{"formula": "α-quartz GeO2", "sg": "P3121", "case": "Al on Ge's site next to Si on Ge's site, charge -1, C1 symmetry, local vibrational mode: the 4th highest of 11, shared by the defect's Al and Si, in a phonon gap", "xc": "DFT-r2SCAN", "remark": "its lab check passed, but had no case like this", "change in harmonic wavenumber when the defect's silicon-28 atom is replaced by silicon-30 [cm⁻¹]": -5.8, "Δω_harm (¹⁶O → ¹⁸O at an O site 1.59 Å from the defect Si) [cm⁻¹]": -8.2}